We ran LAK + Landauer transport on the bcc W Σ5 (310)[001] symmetrical tilt grain boundary containing N (interstitial, 3.15 solute atoms/nm²) (remark: the same calculation in r2SCAN missed its lab check on pure metals' clean boundaries; the solute changed the boundary's structure; may not be converged) and found that its segregation-induced change in GB specific resistance is 0.080 fΩ m², its Sharvin-corrected specific resistance is 1.37 fΩ m², its mean reflection coefficient for electrons is 51.2 % and its Landauer conductance per unit area is 0.3738 ×10¹⁵ S/m².
We ran PBEsol + Landauer transport on Ni at the Σ3 (111)[1-10] symmetric tilt grain boundary (coherent twin) in fcc Al (substituting for Al, 2.89 solute atoms per nm²) (remark: the same calculation in r2SCAN missed its lab check on pure metals' clean boundaries; the solute hardly binds there; the solute's site lies off the boundary plane; may not be converged) and found that its segregation-induced change in GB specific resistance is 0.077 fΩ m², its Sharvin-corrected specific resistance is 0.209 fΩ m², its mean reflection coefficient for electrons is 23.5 % and its Landauer conductance per unit area is 1.126 ×10¹⁵ S/m².
We ran LDA + Landauer transport on manganese at a Σ3 (112)[11̄0] symmetrical tilt grain boundary in face-centered cubic rhodium (replacing Rh, 5.65 solute atoms per nm²) (remark: the same calculation in r2SCAN missed its lab check on pure metals' clean boundaries; the solute hardly binds there; the solute's site lies off the boundary plane; what a magnetic solute adds depends strongly on the functional; may not be converged) and found that its segregation-induced change in GB specific resistance is 0.143 fΩ m², its Sharvin-corrected specific resistance is 0.527 fΩ m², its mean reflection coefficient for electrons is 54.8 % and its Landauer conductance per unit area is 1.040 ×10¹⁵ S/m².